Relaxed structures from a DFT study of B on Al's site next to Y on Al's site in AlN (P63mc)

They can include metastable forms and reference structures, such as a clean host or a free molecule. Learned potentials proposed many of the starting structures, and made any amorphous part.

A periodic cell (Al148BN150Y, charge +1, net moment 1 μB), relaxed in HSE06:
300
Lattice="15.5237 0 0 -7.7618 13.4439 0 0 0 14.9044" pbc="T T T"
Al -0.005 1.778 0.007
Al 1.552 4.481 -0.001
Al 3.114 7.181 0.007
Al 7.778 9.849 -0.001
Al 4.676 9.907 0.011
Al 6.177 12.506 0.011
N -0.031 1.743 1.909
N 3.09 1.794 1.896
N 6.19 1.803 1.894
N 9.267 1.833 1.861
N 12.437 1.795 1.871
N -1.542 4.478 1.889
N 1.55 4.482 1.898
N 4.648 4.492 1.896
N 7.746 4.495 1.886
N 10.87 4.473 1.894
N -3.095 7.164 1.894
N 0.008 7.162 1.888
N 3.131 7.221 1.909
N 6.208 7.176 1.888
N 9.324 7.159 1.893
N 1.559 9.842 1.871
N 7.801 9.836 1.899
N -4.643 9.856 1.893
N -1.544 9.859 1.894
N -6.216 12.545 1.888
N -3.125 12.554 1.886
N -0.059 12.568 1.861
N 2.85 12.694 1.888
N 4.757 10.039 1.952
N 6.103 12.37 1.952
Al 13.93 0.836 2.489
Al 1.548 0.889 2.486
Al 4.644 0.9 2.481
Al 7.74 0.909 2.473
Al 10.843 1.055 2.458
Al -0.004 3.567 2.479
Al 3.102 3.586 2.482
Al 6.199 3.594 2.481
Al 9.295 3.619 2.481
Al 12.435 3.597 2.478
Al -1.542 6.267 2.48
Al 1.565 6.285 2.479
Al 4.661 6.28 2.486
Al 7.767 6.275 2.481
Al 10.878 6.268 2.482
Al -0.002 8.942 2.478
Al 6.276 8.935 2.492
Al 9.351 8.941 2.486
Al -3.094 8.955 2.482
Al 3.136 9.028 2.489
Al -4.656 11.646 2.481
Al 1.402 11.592 2.458
Al 7.819 11.607 2.492
Al -1.591 11.65 2.481
B 5.206 11.334 2.619
N 5.013 11.446 4.061
N 10.865 1.135 4.309
N 1.345 11.533 4.309
N 1.554 0.89 4.383
N 4.651 0.898 4.38
N 7.762 0.896 4.376
N 13.954 0.869 4.38
N 0.004 3.576 4.377
N 3.105 3.585 4.379
N 6.205 3.589 4.38
N 9.295 3.628 4.376
N 12.445 3.626 4.373
N -1.545 6.269 4.377
N 1.562 6.275 4.377
N 4.662 6.275 4.383
N 7.774 6.267 4.376
N 10.877 6.273 4.378
N -0.023 8.918 4.373
N 6.278 8.896 4.377
N 9.344 8.945 4.38
N -3.1 8.953 4.378
N 3.119 8.99 4.381
N -4.646 11.644 4.376
N -1.6 11.646 4.376
N 7.854 11.625 4.377
Y 3.203 12.49 4.807
Al 4.741 9.764 4.936
Al 6.333 12.522 4.936
Al 0.003 1.788 4.964
Al 3.104 1.797 4.97
Al 6.202 1.796 4.965
Al 9.287 1.854 4.97
Al 12.438 1.863 4.973
Al -1.536 4.493 4.972
Al 1.556 4.479 4.965
Al 4.652 4.48 4.97
Al 7.751 4.491 4.973
Al 10.87 4.488 4.964
Al -0.003 7.149 4.972
Al 6.231 7.13 4.981
Al -3.096 7.165 4.966
Al 3.11 7.169 4.964
Al 9.327 7.158 4.97
Al 1.5 9.807 4.973
Al 7.807 9.832 4.975
Al -4.641 9.853 4.97
Al -1.557 9.852 4.964
Al -6.165 12.548 4.981
Al -0.067 12.54 4.97
Al -3.119 12.551 4.973
N 4.669 9.878 6.827
N 6.198 12.527 6.827
N -0.005 1.784 6.86
N 3.101 1.794 6.866
N 6.207 1.794 6.863
N 9.312 1.796 6.867
N 12.418 1.793 6.865
N -1.547 4.479 6.868
N 1.552 4.481 6.863
N 4.654 4.484 6.866
N 7.758 4.484 6.87
N 10.869 4.478 6.864
N -3.099 7.167 6.865
N 0.004 7.166 6.868
N 3.109 7.178 6.86
N 6.211 7.167 6.872
N 9.317 7.166 6.867
N -4.652 9.858 6.867
N -1.548 9.858 6.864
N 1.551 9.858 6.865
N 7.771 9.853 6.866
N -6.207 12.547 6.872
N -3.109 12.549 6.87
N -0.005 12.547 6.867
N 3.113 12.542 7.013
Al 13.967 0.888 7.444
Al 3.109 8.97 7.444
Al 1.552 0.896 7.457
Al 4.654 0.898 7.453
Al 7.758 0.898 7.454
Al 10.863 0.912 7.489
Al 0.002 3.581 7.454
Al 3.103 3.586 7.454
Al 6.206 3.586 7.453
Al 9.313 3.591 7.456
Al 12.422 3.589 7.459
Al -1.549 6.271 7.457
Al 1.556 6.274 7.454
Al 4.656 6.274 7.457
Al 7.766 6.273 7.461
Al 10.872 6.271 7.452
Al -3.1 8.959 7.452
Al -0.002 8.957 7.459
Al 6.219 8.96 7.452
Al 9.325 8.956 7.457
Al -4.655 11.648 7.461
Al -1.559 11.649 7.456
Al 1.536 11.646 7.489
Al 4.673 11.642 7.515
Al 7.768 11.644 7.452
N 4.652 0.898 9.349
N 13.969 0.886 9.344
N 6.206 3.588 9.349
N 10.869 6.273 9.349
N -3.103 8.96 9.348
N 3.112 8.97 9.344
N 6.208 8.965 9.348
N 7.759 11.651 9.348
N 1.548 0.895 9.353
N 7.759 0.898 9.352
N 10.865 0.915 9.379
N 0.001 3.58 9.351
N 3.103 3.586 9.35
N 9.311 3.591 9.351
N 12.422 3.584 9.354
N -1.549 6.272 9.352
N 1.557 6.275 9.351
N 4.656 6.277 9.353
N 7.761 6.277 9.355
N 0.002 8.96 9.354
N 9.315 8.962 9.353
N -4.661 11.649 9.355
N 1.535 11.643 9.379
N 4.673 11.642 9.389
N -1.559 11.65 9.351
Al -0.004 1.789 9.939
Al 3.101 1.794 9.937
Al 6.203 1.796 9.933
Al 9.305 1.802 9.943
Al 12.425 1.795 9.948
Al -1.549 4.481 9.938
Al 1.552 4.481 9.939
Al 4.654 4.483 9.937
Al 7.757 4.484 9.935
Al 10.868 4.482 9.935
Al -3.102 7.168 9.936
Al 0.002 7.167 9.938
Al 3.105 7.175 9.939
Al 6.209 7.171 9.939
Al 9.318 7.168 9.937
Al -4.654 9.856 9.937
Al -1.553 9.857 9.935
Al 1.553 9.852 9.948
Al 7.763 9.858 9.939
Al -6.211 12.547 9.939
Al -3.11 12.549 9.935
Al -0.013 12.55 9.943
Al 3.098 12.551 9.924
Al 4.661 9.85 9.958
Al 6.218 12.548 9.958
N -0.008 1.787 11.841
N 3.098 1.794 11.834
N 6.199 1.798 11.829
N 9.304 1.801 11.837
N 12.426 1.79 11.848
N -1.549 4.479 11.835
N 1.55 4.482 11.838
N 4.652 4.486 11.834
N 7.755 4.487 11.831
N 10.868 4.481 11.831
N -3.102 7.168 11.832
N 0.003 7.168 11.835
N 3.105 7.179 11.841
N 6.208 7.178 11.839
N 9.317 7.169 11.833
N -4.655 9.857 11.833
N -1.552 9.857 11.831
N 1.558 9.853 11.848
N 7.761 9.859 11.84
N -6.217 12.545 11.839
N -3.113 12.55 11.831
N -0.013 12.552 11.838
N 3.094 12.553 11.831
N 4.659 9.86 11.85
N 6.209 12.545 11.85
Al 1.549 0.896 12.42
Al 4.65 0.899 12.416
Al 7.748 0.904 12.41
Al 10.858 0.904 12.406
Al 13.972 0.888 12.439
Al 0 3.581 12.423
Al 3.102 3.586 12.42
Al 6.204 3.589 12.416
Al 9.31 3.596 12.412
Al 12.42 3.589 12.417
Al -1.55 6.272 12.417
Al 1.555 6.275 12.423
Al 4.656 6.276 12.42
Al 7.762 6.278 12.415
Al 10.87 6.273 12.417
Al -3.103 8.959 12.417
Al -0.003 8.959 12.417
Al 3.112 8.966 12.439
Al 6.211 8.966 12.431
Al 9.319 8.96 12.417
Al -4.661 11.649 12.415
Al -1.565 11.649 12.412
Al 7.759 11.648 12.431
Al 1.541 11.654 12.406
Al 4.643 11.659 12.41
N 1.546 0.893 14.318
N 4.648 0.898 14.314
N 7.745 0.906 14.304
N 10.853 0.912 14.31
N 0 3.572 14.325
N 3.102 3.586 14.318
N 6.203 3.591 14.314
N 9.308 3.602 14.307
N 12.421 3.585 14.313
N -1.547 6.27 14.314
N 1.563 6.279 14.325
N 4.656 6.28 14.318
N 7.76 6.283 14.313
N 10.872 6.272 14.315
N -3.101 8.958 14.315
N 0 8.96 14.313
N 6.207 8.977 14.336
N 9.321 8.958 14.314
N -4.666 11.647 14.313
N -1.571 11.647 14.307
N 7.747 11.646 14.336
N 1.531 11.655 14.31
N 4.62 11.672 14.314
N 13.966 0.863 14.35
N 3.131 8.983 14.35
Al 3.098 1.794 14.901
Al 6.195 1.8 14.899
Al 9.29 1.812 14.872
Al 12.418 1.796 14.883
Al -1.549 4.48 14.898
Al 4.652 4.486 14.901
Al 7.753 4.49 14.894
Al 10.867 4.481 14.897
Al -3.099 7.166 14.9
Al 0.002 7.167 14.898
Al 6.208 7.173 14.894
Al 9.32 7.165 14.898
Al -4.651 9.855 14.898
Al -1.553 9.858 14.897
Al 1.549 9.857 14.883
Al -6.213 12.546 14.894
Al -3.117 12.55 14.894
Al -0.03 12.558 14.872
Al 3.071 12.566 14.867

A periodic cell (Al148BN150Y), relaxed in HSE06:
300
Lattice="15.5237 0 0 -7.7618 13.4439 0 0 0 14.9044" pbc="T T T"
Al -0.011 1.777 0.011
Al 3.095 1.794 0
Al 1.549 4.483 0.003
Al 4.65 4.488 0
Al 3.112 7.187 0.011
Al 4.673 9.913 0.021
Al 7.774 9.851 0.004
Al 6.17 12.506 0.021
Al 3.088 12.557 0.124
N -0.037 1.744 1.911
N 3.085 1.796 1.899
N 6.183 1.807 1.896
N 9.255 1.849 1.864
N 12.426 1.797 1.873
N -1.549 4.479 1.891
N 1.546 4.485 1.901
N 4.644 4.496 1.899
N 7.742 4.501 1.889
N 10.866 4.478 1.895
N -3.098 7.166 1.896
N 0.004 7.167 1.891
N 3.127 7.225 1.911
N 6.206 7.18 1.89
N 9.322 7.16 1.896
N 1.551 9.849 1.873
N 7.801 9.836 1.902
N -4.645 9.856 1.896
N -1.55 9.86 1.895
N -6.221 12.544 1.89
N -3.133 12.554 1.889
N -0.079 12.57 1.864
N 4.758 10.028 1.953
N 6.113 12.375 1.953
N 2.983 12.617 2.011
Al 10.82 0.981 2.422
Al 1.455 11.649 2.422
Al 13.912 0.829 2.485
Al 1.541 0.888 2.487
Al 4.642 0.9 2.482
Al 7.742 0.907 2.468
Al -0.011 3.567 2.48
Al 3.098 3.589 2.484
Al 6.198 3.596 2.482
Al 9.293 3.613 2.482
Al 12.424 3.586 2.479
Al -1.545 6.269 2.482
Al 1.562 6.292 2.48
Al 4.658 6.287 2.487
Al 7.762 6.279 2.483
Al 10.876 6.267 2.484
Al 6.265 8.947 2.495
Al 9.346 8.944 2.489
Al -3.095 8.957 2.484
Al 0.001 8.957 2.479
Al 3.133 9.047 2.485
Al -4.661 11.648 2.483
Al 7.803 11.61 2.495
Al -1.587 11.655 2.482
B 5.14 11.372 2.607
N 5.046 11.426 4.075
N 10.858 1.163 4.296
N 1.317 11.524 4.296
N 1.551 0.892 4.385
N 4.647 0.9 4.383
N 7.755 0.899 4.375
N 13.951 0.867 4.38
N 0.001 3.577 4.379
N 3.101 3.586 4.381
N 6.2 3.591 4.383
N 9.289 3.637 4.379
N 12.445 3.632 4.375
N -1.547 6.27 4.379
N 1.56 6.276 4.379
N 4.66 6.276 4.385
N 7.772 6.268 4.38
N 10.875 6.275 4.381
N -0.028 8.916 4.375
N 6.283 8.888 4.382
N 9.344 8.945 4.384
N -3.102 8.954 4.381
N 3.12 8.994 4.38
N -4.647 11.645 4.38
N -1.611 11.647 4.379
N 7.863 11.625 4.382
Y 3.203 12.491 4.66
Al 4.747 9.768 4.935
Al 6.332 12.515 4.935
Al -0.005 1.785 4.962
Al 3.1 1.798 4.97
Al 6.201 1.797 4.964
Al 9.288 1.854 4.96
Al 12.427 1.861 4.962
Al -1.539 4.494 4.972
Al 1.552 4.481 4.965
Al 4.649 4.482 4.97
Al 7.749 4.492 4.975
Al 10.867 4.486 4.963
Al 6.23 7.13 4.982
Al -3.098 7.165 4.967
Al -0.005 7.151 4.972
Al 3.108 7.177 4.962
Al 9.325 7.158 4.971
Al 1.497 9.817 4.962
Al 7.805 9.833 4.974
Al -4.642 9.854 4.971
Al -1.557 9.855 4.963
Al -6.165 12.549 4.982
Al -0.067 12.539 4.96
Al -3.121 12.553 4.975
N 4.673 9.87 6.828
N 6.207 12.528 6.828
N -0.006 1.785 6.86
N 3.099 1.795 6.868
N 6.204 1.795 6.864
N 9.308 1.798 6.862
N 12.421 1.796 6.859
N -1.548 4.481 6.871
N 1.55 4.482 6.865
N 4.652 4.484 6.868
N 7.756 4.484 6.873
N 10.868 4.478 6.866
N -3.101 7.167 6.867
N 0.002 7.166 6.871
N 3.108 7.178 6.86
N 6.211 7.165 6.876
N 9.317 7.165 6.87
N -4.652 9.858 6.87
N -1.55 9.858 6.866
N 1.549 9.855 6.859
N 7.772 9.852 6.869
N -6.205 12.548 6.876
N -0.009 12.549 6.862
N 3.118 12.539 6.943
N -3.111 12.551 6.873
Al 7.759 0.897 7.448
Al 13.963 0.887 7.439
Al 3.109 8.973 7.439
Al 1.549 0.897 7.457
Al 4.653 0.899 7.454
Al 10.863 0.896 7.454
Al -0.001 3.581 7.453
Al 3.101 3.587 7.455
Al 6.205 3.586 7.454
Al 9.312 3.587 7.454
Al 12.42 3.585 7.457
Al -1.55 6.272 7.458
Al 1.555 6.276 7.453
Al 4.654 6.275 7.457
Al 7.765 6.272 7.463
Al 10.871 6.27 7.452
Al -3.1 8.96 7.452
Al 0 8.961 7.457
Al 6.218 8.961 7.453
Al 9.324 8.957 7.458
Al -4.655 11.649 7.463
Al 4.662 11.648 7.483
Al 7.767 11.644 7.453
Al -1.555 11.651 7.454
Al 1.551 11.654 7.454
N 13.967 0.887 9.343
N 3.11 8.97 9.343
N 6.208 8.965 9.349
N 7.759 11.651 9.349
N 1.547 0.896 9.355
N 4.651 0.899 9.351
N 7.759 0.898 9.35
N 10.864 0.908 9.355
N 0 3.581 9.352
N 3.101 3.587 9.352
N 6.204 3.588 9.351
N 9.311 3.588 9.352
N 12.421 3.582 9.355
N -1.55 6.272 9.354
N 1.556 6.275 9.352
N 4.654 6.278 9.355
N 7.761 6.277 9.357
N 10.868 6.273 9.35
N -3.104 8.961 9.35
N 0.003 8.962 9.355
N 9.315 8.962 9.355
N -4.661 11.65 9.357
N 1.54 11.646 9.355
N 4.668 11.644 9.368
N -1.557 11.652 9.352
Al -0.008 1.788 9.939
Al 3.1 1.794 9.938
Al 6.205 1.794 9.934
Al 9.312 1.795 9.94
Al 12.417 1.788 9.945
Al -1.552 4.479 9.939
Al 1.55 4.482 9.94
Al 4.653 4.484 9.938
Al 7.758 4.482 9.936
Al 10.866 4.48 9.935
Al -3.103 7.169 9.937
Al 0.002 7.17 9.939
Al 3.104 7.178 9.939
Al 6.208 7.173 9.94
Al 9.317 7.168 9.939
Al -4.655 9.857 9.939
Al -1.552 9.859 9.935
Al 1.555 9.862 9.945
Al 7.762 9.858 9.941
Al -6.213 12.547 9.94
Al -3.108 12.55 9.936
Al -0.003 12.548 9.94
Al 3.098 12.551 9.919
Al 4.659 9.858 9.952
Al 6.211 12.545 9.952
N -0.011 1.787 11.841
N 3.096 1.795 11.836
N 6.2 1.797 11.829
N 9.31 1.795 11.838
N 12.418 1.785 11.848
N -1.552 4.479 11.836
N 1.548 4.483 11.84
N 4.651 4.487 11.836
N 7.755 4.485 11.832
N 10.867 4.481 11.831
N -3.104 7.169 11.834
N 0.002 7.17 11.836
N 3.104 7.181 11.841
N 6.206 7.178 11.84
N 9.316 7.169 11.835
N -4.656 9.857 11.835
N -1.553 9.858 11.831
N 1.558 9.862 11.848
N 4.657 9.865 11.846
N 7.761 9.859 11.84
N -6.218 12.545 11.84
N -0.005 12.549 11.838
N 6.204 12.544 11.846
N -3.112 12.55 11.832
N 3.095 12.552 11.821
Al 1.546 0.896 12.423
Al 4.651 0.899 12.418
Al 7.752 0.901 12.413
Al 10.858 0.888 12.436
Al 13.967 0.885 12.44
Al -0.003 3.581 12.425
Al 3.101 3.587 12.423
Al 6.204 3.588 12.418
Al 9.31 3.59 12.414
Al 12.417 3.583 12.418
Al -1.551 6.273 12.419
Al 1.554 6.278 12.425
Al 4.654 6.279 12.423
Al 7.76 6.277 12.418
Al 10.868 6.272 12.42
Al -3.103 8.961 12.42
Al 0 8.965 12.418
Al 3.112 8.971 12.44
Al 6.206 8.969 12.432
Al 9.316 8.961 12.42
Al 7.754 11.65 12.432
Al -4.661 11.65 12.418
Al -1.559 11.651 12.414
Al 1.555 11.662 12.436
Al 4.635 11.663 12.429
N 1.544 0.894 14.32
N 4.645 0.9 14.315
N 7.742 0.907 14.303
N 10.853 0.895 14.338
N 13.965 0.864 14.348
N -0.002 3.574 14.326
N 3.1 3.587 14.32
N 6.2 3.593 14.315
N 9.307 3.6 14.305
N 12.418 3.585 14.312
N -1.549 6.271 14.316
N 1.561 6.28 14.326
N 4.654 6.281 14.32
N 7.759 6.283 14.314
N 10.87 6.273 14.316
N -3.102 8.96 14.316
N -0.001 8.963 14.312
N 3.129 8.983 14.348
N 6.205 8.977 14.335
N 9.319 8.959 14.316
N -4.667 11.649 14.315
N -1.57 11.649 14.305
N 7.747 11.647 14.335
N 1.546 11.663 14.338
N 4.619 11.673 14.321
Al 6.196 1.8 14.902
Al 9.291 1.807 14.887
Al 12.413 1.791 14.894
Al -1.554 4.479 14.902
Al 7.754 4.489 14.898
Al 10.864 4.479 14.901
Al -3.101 7.167 14.903
Al 0.001 7.172 14.902
Al 6.207 7.177 14.899
Al 9.318 7.166 14.902
Al -4.652 9.857 14.902
Al -1.552 9.862 14.901
Al 1.55 9.864 14.894
Al -6.217 12.546 14.899
Al -3.116 12.55 14.898
Al -0.024 12.56 14.887

A periodic cell (Al148BN150Y, charge -1, net moment 1 μB), relaxed in HSE06:
300
Lattice="15.5237 0 0 -7.7618 13.4439 0 0 0 14.9044" pbc="T T T"
Al -0.014 1.774 0.014
Al 3.091 1.791 0.005
Al 6.194 1.801 0.001
Al 1.549 4.483 0.006
Al 4.651 4.493 0.005
Al 3.113 7.191 0.014
Al 6.209 7.193 0.011
Al 4.668 9.914 0.041
Al -6.23 12.535 0.011
Al 6.167 12.51 0.041
Al 3.08 12.561 0.142
N 7.863 9.8 1.85
N -0.039 1.749 1.912
N 3.078 1.793 1.902
N 6.176 1.812 1.897
N 12.422 1.807 1.871
N 9.236 1.876 1.86
N -1.547 4.479 1.891
N 1.545 4.485 1.903
N 4.643 4.503 1.902
N 7.736 4.513 1.89
N 10.868 4.479 1.896
N 9.335 7.149 1.894
N -3.093 7.163 1.896
N 0.004 7.165 1.891
N 3.123 7.225 1.912
N 6.215 7.205 1.903
N 1.541 9.848 1.871
N -4.629 9.851 1.894
N -1.55 9.858 1.896
N 4.735 9.988 1.941
N 6.136 12.415 1.941
N -6.238 12.525 1.903
N -3.146 12.553 1.89
N -0.112 12.573 1.86
N 2.889 12.672 2.001
Al 10.803 1.008 2.412
Al 1.424 11.65 2.412
Al 13.906 0.814 2.481
Al 1.529 0.87 2.487
Al 4.636 0.898 2.482
Al 7.739 0.909 2.464
Al -0.01 3.562 2.481
Al 3.097 3.589 2.484
Al 6.197 3.602 2.482
Al 9.287 3.628 2.483
Al 12.425 3.585 2.481
Al -1.541 6.266 2.482
Al 1.567 6.293 2.481
Al 4.668 6.307 2.487
Al 7.758 6.296 2.484
Al 10.881 6.264 2.485
Al 9.363 8.934 2.482
Al -3.09 8.954 2.485
Al 0.002 8.956 2.481
Al 6.28 9.024 2.511
Al 3.143 9.059 2.481
Al -4.679 11.643 2.484
Al 7.743 11.558 2.511
Al -1.604 11.653 2.483
B 5.383 11.232 2.683
N 5.041 11.429 4.153
N 10.861 1.188 4.287
N 1.296 11.509 4.287
N 1.553 0.893 4.388
N 4.647 0.9 4.384
N 7.756 0.899 4.372
N 13.952 0.865 4.386
N 0.003 3.576 4.382
N 3.103 3.586 4.382
N 6.201 3.591 4.384
N 9.287 3.643 4.381
N 12.449 3.637 4.378
N -1.545 6.269 4.381
N 1.561 6.274 4.382
N 4.66 6.274 4.388
N 7.775 6.266 4.383
N 10.878 6.274 4.383
N -0.03 8.909 4.378
N 6.286 8.877 4.407
N 9.345 8.944 4.383
N -3.1 8.951 4.383
N 3.122 8.994 4.386
N -4.645 11.643 4.384
N -1.617 11.645 4.381
N 7.873 11.627 4.407
Y 3.196 12.494 4.586
Al -0.008 1.78 4.959
Al 3.099 1.797 4.968
Al 6.203 1.796 4.961
Al 9.29 1.856 4.956
Al 12.432 1.859 4.958
Al -1.536 4.493 4.973
Al 1.554 4.48 4.964
Al 4.649 4.483 4.968
Al 7.749 4.495 4.975
Al 10.869 4.485 4.962
Al -0.002 7.149 4.973
Al 6.231 7.13 4.983
Al -3.095 7.164 4.967
Al 3.111 7.182 4.959
Al 9.325 7.16 4.969
Al 1.501 9.813 4.958
Al 4.756 9.777 4.955
Al 7.796 9.838 4.977
Al -4.644 9.853 4.969
Al -1.555 9.854 4.962
Al -6.164 12.548 4.983
Al -0.068 12.536 4.956
Al 6.33 12.503 4.955
Al -3.123 12.552 4.975
N -0.002 1.787 6.862
N 3.102 1.795 6.868
N 6.205 1.795 6.863
N 9.308 1.798 6.859
N 12.424 1.798 6.859
N -1.546 4.481 6.872
N 1.552 4.481 6.866
N 4.653 4.482 6.868
N 7.757 4.481 6.874
N 10.87 4.477 6.866
N -3.098 7.165 6.868
N 0.003 7.164 6.872
N 3.108 7.174 6.862
N 6.214 7.157 6.883
N 9.32 7.163 6.871
N 7.777 9.849 6.878
N -4.649 9.857 6.871
N -1.548 9.857 6.866
N 1.55 9.851 6.859
N 4.673 9.858 6.851
N -0.009 12.549 6.859
N 3.12 12.538 6.913
N 6.218 12.533 6.851
N -6.196 12.55 6.883
N -3.108 12.551 6.874
Al 7.762 0.896 7.444
Al 10.866 0.887 7.438
Al 13.967 0.887 7.441
Al 3.11 8.97 7.441
Al 1.56 11.655 7.438
Al 1.552 0.897 7.456
Al 4.655 0.899 7.453
Al 0.002 3.579 7.453
Al 3.103 3.586 7.455
Al 6.206 3.585 7.453
Al 9.314 3.584 7.452
Al 12.422 3.583 7.454
Al -1.547 6.27 7.458
Al 1.558 6.274 7.453
Al 4.656 6.273 7.456
Al 7.767 6.27 7.462
Al 10.873 6.268 7.45
Al -3.097 8.959 7.45
Al 0.003 8.96 7.454
Al 6.221 8.956 7.453
Al 9.325 8.956 7.457
Al -4.652 11.648 7.462
Al 4.661 11.649 7.466
Al 7.772 11.644 7.453
Al -1.552 11.651 7.452
N 7.759 0.897 9.347
N 10.865 0.906 9.346
N 13.969 0.89 9.344
N 10.871 6.271 9.348
N -3.1 8.959 9.348
N 3.109 8.967 9.344
N 1.543 11.647 9.346
N 1.55 0.897 9.354
N 4.652 0.899 9.351
N 0.002 3.581 9.352
N 3.103 3.586 9.353
N 6.205 3.587 9.351
N 9.312 3.587 9.351
N 12.422 3.582 9.353
N -1.548 6.271 9.354
N 1.557 6.273 9.352
N 4.655 6.275 9.354
N 7.763 6.274 9.356
N 0.004 8.961 9.353
N 6.211 8.962 9.351
N 9.319 8.959 9.354
N -4.657 11.649 9.356
N 4.666 11.646 9.358
N 7.763 11.65 9.351
N -1.556 11.651 9.351
Al -0.006 1.787 9.94
Al 3.1 1.793 9.94
Al 6.207 1.794 9.933
Al 9.315 1.792 9.935
Al 12.416 1.786 9.94
Al -1.55 4.477 9.938
Al 1.551 4.481 9.941
Al 4.654 4.484 9.94
Al 7.759 4.481 9.936
Al 10.868 4.479 9.934
Al -3.101 7.168 9.936
Al 0.004 7.169 9.938
Al 3.106 7.177 9.94
Al 6.209 7.172 9.939
Al 9.319 7.166 9.936
Al -4.651 9.857 9.936
Al -1.55 9.858 9.934
Al 1.556 9.863 9.94
Al 4.66 9.86 9.944
Al 7.764 9.857 9.937
Al -6.212 12.546 9.939
Al -3.107 12.549 9.936
Al 0 12.546 9.935
Al 3.101 12.549 9.916
Al 6.209 12.544 9.944
N -0.008 1.787 11.839
N 3.096 1.794 11.838
N 6.199 1.798 11.829
N 9.31 1.795 11.834
N 12.417 1.785 11.842
N -1.55 4.478 11.835
N 1.549 4.483 11.84
N 4.651 4.487 11.838
N 7.755 4.486 11.831
N 10.868 4.48 11.828
N -3.102 7.168 11.832
N 0.004 7.169 11.835
N 3.105 7.179 11.839
N 6.207 7.177 11.835
N 9.318 7.164 11.828
N -4.651 9.858 11.828
N -1.551 9.857 11.828
N 1.557 9.863 11.842
N 4.657 9.867 11.838
N 7.764 9.857 11.834
N -6.217 12.546 11.835
N -0.005 12.549 11.834
N 6.201 12.543 11.838
N -3.113 12.551 11.831
N 3.095 12.553 11.817
Al 1.545 0.892 12.427
Al 4.65 0.898 12.421
Al 7.753 0.901 12.412
Al 10.858 0.887 12.437
Al 13.966 0.883 12.436
Al -0.002 3.579 12.427
Al 3.102 3.586 12.427
Al 6.204 3.589 12.421
Al 9.311 3.591 12.413
Al 12.418 3.581 12.417
Al -1.549 6.271 12.419
Al 1.557 6.278 12.427
Al 4.657 6.281 12.427
Al 7.76 6.28 12.42
Al 10.87 6.271 12.419
Al -3.101 8.961 12.419
Al 0.002 8.965 12.417
Al 3.113 8.973 12.436
Al 6.205 8.972 12.429
Al 9.321 8.958 12.408
Al -4.664 11.65 12.42
Al 7.751 11.65 12.429
Al -1.559 11.651 12.413
Al 1.555 11.662 12.437
Al 4.635 11.664 12.437
N 1.543 0.889 14.324
N 4.644 0.899 14.316
N 7.739 0.909 14.301
N 10.85 0.902 14.334
N 13.966 0.87 14.336
N 0 3.573 14.326
N 3.101 3.587 14.323
N 6.2 3.594 14.316
N 9.305 3.606 14.302
N 12.419 3.586 14.309
N -1.546 6.27 14.314
N 1.562 6.279 14.326
N 4.658 6.285 14.324
N 7.758 6.288 14.314
N 10.874 6.27 14.314
N -3.099 8.957 14.314
N -0.001 8.961 14.309
N 3.125 8.98 14.336
N 6.204 8.982 14.321
N 9.334 8.95 14.293
N -4.672 11.647 14.314
N -1.575 11.648 14.302
N 7.742 11.645 14.321
N 1.539 11.662 14.334
N 4.612 11.677 14.327
Al 9.289 1.811 14.886
Al 12.415 1.788 14.895
Al -1.553 4.477 14.903
Al 7.753 4.496 14.901
Al 10.865 4.478 14.901
Al -3.099 7.166 14.903
Al 0.003 7.172 14.903
Al 9.321 7.167 14.901
Al 7.785 9.845 14.888
Al -4.652 9.853 14.901
Al -1.551 9.861 14.901
Al 1.553 9.864 14.895
Al -3.123 12.547 14.901
Al -0.029 12.56 14.886
